DFT results

GeO₃Zn (space group #15) by DFT (PBE) → mean Zn-site bond distance (CN = 6) 2.262 Å
ZnMnO2 (space group C2/m) by DFT (PBE) → mean Zn-site bond distance (CN = 6) 2.183 Å
S₆Sb₂TiZn (space group #146) by DFT (PBEsol) (remark: doubtful) → mean Zn-site bond distance (CN = 6) 2.559 Å
Co₂Li₃O₆Zn (space group #12) by DFT (PBEsol) → mean Zn-site bond distance (CN = 6) 2.063 Å